GaNbTiC in No. 164; r²SCAN; density ρ: 6.58 g/cm³; energy above the lowest-energy combination of other phases: 27 meV per atom; cohesive energy of the solid: 6.13 eV/atom; N(E_F): 0.33 per eV per atom
Ir₂PbO₆ in No. 162; r²SCAN; density ρ: 9.38 g/cm³; energy above the lowest-energy combination of other phases: 73 meV per atom; cohesive energy of the solid: 4.71 eV/atom; N(E_F): 0.35 per eV per atom
IrCo₃ in No. 187; r²SCAN; density ρ: 12.84 g/cm³; energy above the lowest-energy combination of other phases: 63 meV per atom; cohesive energy of the solid: 5.26 eV/atom; N(E_F): 0.82 per eV per atom
skutterudite RuSb₃; r²SCAN; density ρ: 7.63 g/cm³; energy above the lowest-energy combination of other phases: 69 meV per atom; cohesive energy of the solid: 3.63 eV/atom; N(E_F): 1.04 per eV per atom
TiCu3Zn in Pnma; r²SCAN; density ρ: 7.92 g/cm³; energy above the lowest-energy combination of other phases: 30 meV per atom; cohesive energy of the solid: 3.69 eV/atom; N(E_F): 0.33 per eV per atom
Zn2GeSiN4 in P21; r²SCAN; density ρ: 5.53 g/cm³; energy above the lowest-energy combination of other phases: 6 meV per atom; cohesive energy of the solid: 4.48 eV/atom
Be₃Nb₃B in No. 227; r²SCAN; density ρ: 5.86 g/cm³; energy above the lowest-energy combination of other phases: 264 meV per atom; cohesive energy of the solid: 5.43 eV/atom; N(E_F): 0.57 per eV per atom
Fe₂Ge in No. 189; r²SCAN; density ρ: 8.17 g/cm³; energy above the lowest-energy combination of other phases: 107 meV per atom; cohesive energy of the solid: 4.36 eV/atom; N(E_F): 0.40 per eV per atom
La₂O₂Se in No. 164; r2SCAN+rVV10; density ρ: 6.27 g/cm³; energy above the lowest-energy combination of other phases: -113 meV per atom; cohesive energy of the solid: 6.80 eV/atom
Ag₃Pd₃Sc₂ in No. 47; r²SCAN; density ρ: 9.05 g/cm³; energy above the lowest-energy combination of other phases: 95 meV per atom; cohesive energy of the solid: 4.11 eV/atom; N(E_F): 0.78 per eV per atom
Sc₃₁Sr₁₆SbO₆₄ in No. 8; r²SCAN; density ρ: 4.61 g/cm³; energy above the lowest-energy combination of other phases: 48 meV per atom; cohesive energy of the solid: 6.57 eV/atom
Fe₇Mn₆ in No. 160, treated as non-magnetic; r²SCAN; density ρ: 8.85 g/cm³; cohesive energy of the solid: 3.30 eV/atom; N(E_F): 1.608 per eV per atom
NiZr₄P in No. 125; r²SCAN; density ρ: 6.78 g/cm³; energy above the lowest-energy combination of other phases: 56 meV per atom; cohesive energy of the solid: 5.86 eV/atom; N(E_F): 1.05 per eV per atom
ReV₂C in No. 194; r²SCAN; density ρ: 10.75 g/cm³; energy above the lowest-energy combination of other phases: 141 meV per atom; cohesive energy of the solid: 6.52 eV/atom; N(E_F): 0.85 per eV per atom
AgNi₂La₂ in No. 71; r2SCAN+rVV10; density ρ: 8.05 g/cm³; energy above the lowest-energy combination of other phases: 34 meV per atom; cohesive energy of the solid: 4.54 eV/atom; N(E_F): 0.68 per eV per atom
Re₂Pr₃O₉ in No. 2; HSE06; density ρ: 8.22 g/cm³; energy above the lowest-energy combination of other phases: -3 meV per atom
PdZn₂₄Ca₇O₃₂ in No. 1; B3LYP; density ρ: 4.76 g/cm³; energy above the lowest-energy combination of other phases: 99 meV per atom
Cd₄SiS₆ in No. 9; r²SCAN; density ρ: 4.32 g/cm³; energy above the lowest-energy combination of other phases: -7 meV per atom; cohesive energy of the solid: 3.24 eV/atom; vs experimental value: density = 4.446 g/cm³ (monoclinic, single crystal, X-ray density)
μ-phase Ni₆Ta₇; r²SCAN; density ρ: 14.51 g/cm³; energy above the lowest-energy combination of other phases: 13 meV per atom; cohesive energy of the solid: 6.70 eV/atom; N(E_F): 0.95 per eV per atom
Mg₂GdCa in No. 123; r2SCAN+rVV10; density ρ: 3.47 g/cm³; energy above the lowest-energy combination of other phases: 18 meV per atom; cohesive energy of the solid: 2.62 eV/atom; N(E_F): 0.76 per eV per atom
SnAuCsTe₃ in No. 12; r2SCAN+rVV10; density ρ: 5.90 g/cm³; energy above the lowest-energy combination of other phases: 15 meV per atom; cohesive energy of the solid: 3.07 eV/atom
AgIn3As2Se2 in P-4m2; r2SCAN+rVV10; density ρ: 5.66 g/cm³; energy above the lowest-energy combination of other phases: 11 meV per atom; cohesive energy of the solid: 3.25 eV/atom
Cd in No. 225; r2SCAN+rVV10; density ρ: 8.83 g/cm³; cohesive energy of the solid: 1.31 eV/atom; N(E_F): 0.337 per eV per atom; vs experimental value: Cd (P63/mmc): cohesive energy = 112 kJ/mol (enthalpy of atomization at 298.15 K); Cd (hcp, P63/mmc): density = 8650 kg/m³ (293 K)
Bi3Ge6MoO18 in P3; r²SCAN; density ρ: 5.89 g/cm³; energy above the lowest-energy combination of other phases: 113 meV per atom; cohesive energy of the solid: 4.72 eV/atom